{"compound": "film of Cu(111) [Fm-3m] on Bi2GeTe4(0001) [R-3m]", "method": "r2SCAN+rVV10", "remark": "this method failed a lab check: work of separation", "work of separation [J m⁻²]": 1.10}
{"compound": "film of XeIF7(001) [I4/m] on Ca2ZnN2(001) [I4/mmm]", "method": "r2SCAN+rVV10", "work of separation [J m⁻²]": 6.76, "shortest interatomic distance across the interface [Å]": 1.90, "dipole-induced potential shift at the interface [eV]": 6.20}